DFT results

[transition-state theory on r2SCAN+rVV10] β-Si₃N₄(0001) substrate with reactive-site densities of 6.0 NH₂/nm² and 6.0 NH/nm², reaction N-H* + GaMe3 → N-GaMe2* + CH4 (first ligand exchange), 1.50 nm² cell (remark: this method missed its lab check on barriers): log10 of the surface reaction rate constant in s⁻¹, starting from the adsorbed state, at 300 °C = 1.6, log10 of the surface reaction rate constant in s⁻¹, starting from the adsorbed state, at 400 °C = 3.2
[DFT (r2SCAN)] W-terminated WC-type WC(0001) / bcc W(110) junction, listed from the bottom up, matched at 14:15 surface cells, strained by up to 1.4%, close-packed rows parallel (remark: this method missed its lab check; an idealized interface): work of adhesion per unit area for tungsten atop WC = 5.98 J m⁻²